At the r²SCAN level, AuCs$_2$F (Pmmm, No. 47) shows a volume of 34.7 Å³ per atom.